Computed values

The etch step (*O)SiF2(CH3) + HF(g) + H2O(g) → *OH + H2O(g) + SiF3(CH3)(g) (HF breaking the last Si-O back bond, with H2O as the proton's relay) on (101) surface of α-cristobalite SiO2 with a single-silanol density of 4.9 nm⁻² (1.63 nm² supercell) was studied in r2SCAN+rVV10, where its highest occupied level of the slab (before the step, relative to vacuum) equals -8.14 eV, its lowest unoccupied level of the slab (before the step, relative to vacuum) equals -1.44 eV and its change in the cell's outward dipole (at the transition state, from the surface before the step) equals -0.18 e Å.

CH3OH adsorbed on Mo(110) precovered with 7.1 CO per nm² (1.12 nm² cell) was studied in rev-vdW-DF2 (remark: this method missed its lab check on clean surfaces), where its adsorption energy (negative if bound) equals -1.17 eV and its change in adsorption energy from the clean surface (positive if weaker) equals -0.33 eV.

Within rev-vdW-DF2//r2SCAN+rVV10, the reaction 1/2 H2(g) → H(surface) on Ge(110) bearing one H per top Ge atom, following adsorption of 4.4 H per nm² (surface unit cell of 1.36 nm²) (remark: r2SCAN+rVV10 missed its lab check on metals; a rebuilt layer, which a real surface needn't reach) is found to have a mean reaction energy (from zero up to this coverage) of 0.20 eV.

Within r2SCAN + T-matrix and Boltzmann transport, interstitial H in AlSb in F-43m (charge +1, no free-carrier scattering, 1e20 defects/cm³) (remark: this method missed its lab check on dopants that give free carriers; the defect's scattering is probably a little low; rough, as an atom is too loosely held to be harmonic) is found to have a mean phonon-defect scattering rate (0.5 THz) of 0.020 ns⁻¹, a mean phonon-defect scattering rate (1 THz) of 0.47 ns⁻¹, a mean phonon-defect scattering rate (1.5 THz) of 34 ns⁻¹, a mean phonon-defect scattering rate (2 THz) of 39 ns⁻¹ and a mean phonon-defect scattering rate (3 THz) of 16 ns⁻¹.

dissociation of adsorbed CO into C* and O* on Rh(100) was studied in rev-vdW-DF2, where its C-O distance in the transition state (breaking bond) equals 1.87 Å, its magnitude of the transition state's imaginary frequency (rigid slab) equals 427 cm-1, its net Bader charge on the adsorbate in the transition state equals -1.01 e and its zero-point correction to the forward barrier equals -0.06 eV.

Within r2SCAN meta-GGA, interstitial F in a non-crystalline In-Ga-Zn mixed oxide (In:Ga:Zn = 3:1:2 by moles of metal) (averaged over sites) (remark: a learned potential made the glass; not checked against measurements; a lower hop is often missed; one hop doesn't show how mobile it is) is found to have a lowest single-hop barrier (charge -1, F moves to another place) of 1.03 eV.

Within PBEsol on HSE06 geometries, a mercury-for-silicon substitution (HgSi) in beta-Si3N4 (charge 0, spin 1, about Cs symmetry, nucleus: Si with 4 N at 1.71 to 1.73 Å, 1.73 Å from the atom with the most spin) is found to have a net spin on the atom (in its Voronoi cell) of 0.008 electrons.

An O atom (bonded to 1 In, 1 Ga and 2 Zn; to 1 Ga and 2 Zn without the defect; 2.73 Å from the defect) at an O vacancy holding one H (charge +1; as H on metal; the missing O was bonded to 2 In and 2 Zn; nearest metals In at 1.9 Å, Zn at 2.0 Å, Zn at 2.4 Å, In at 2.6 Å and Ga at 3.5 Å) in amorphous In-Ga-Zn oxide (In:Ga:Zn = 5:1:3) was studied in r2SCAN meta-GGA (remark: such values missed their lab check; a learned potential made the glass), where its quadrupole coupling C_Q of ¹⁷O equals 2.51 MHz and its field-gradient asymmetry η equals 0.68.

the TS of the ligand exchange ReCl5(g) + Zn(C2H5)2(g) → Re(C2H5)Cl4(g) + Zn(C2H5)Cl(g) (on the S = 1 surface) was studied in ωB97X-V, where its Re-Cl distance (breaking bond) equals 2.33 Å, its Re-Cl Mayer bond order (breaking bond) equals 0.95, its Zn-C distance (breaking bond) equals 1.98 Å, its Zn-C Mayer bond order (breaking bond) equals 0.89, its Re-C distance (forming bond) equals 3.33 Å and its Re-C Mayer bond order (forming bond) equals 0.11.

Within HISS, N substituting for O near the a-HfO2/a-InGaZn4O7 interface (d_int = 6.7 Å (in a-InGaZn4O7, from interface #1)) (remark: one site in one model; the glass itself may hold the carrier; includes a wider rearrangement of the stack; an unsure charge correction; its depth differs with its charge; the same calculation in HSE06 missed its lab check) is found to have a transition level above valence band of amorphous InGaZn4O7 (+5/-1) of 2.43 eV.

Within rev-vdW-DF2, Hf(CH3O)(ad) + H(ad) → Hf(ad) + CH3OH(ad) on Hf/N-terminated HfN(100) (remark: this method missed its lab check; the saddle is only one stage's, and another may be higher; DFT didn't follow the whole path) is found to have an activation barrier from the separately adsorbed reactants of 2.58 eV.

aluminum substituted on an W site at the coincidence interface of tetragonal WSi2(110) with Si-terminated 3C-polytype SiC(111) (0.71 nm² of interface per solute atom, surface cell ratio 4:9, relative rotation 0.2°, residual SiC strain -1.7% / -2.5%) was studied in r2SCAN meta-GGA (remark: not checked against measurements; an idealized interface, with no sites tried inside the SiC), where its segregation energy from a substitutional site in bulk WSi2 (negative if bound) (most stable site) equals -2.01 eV.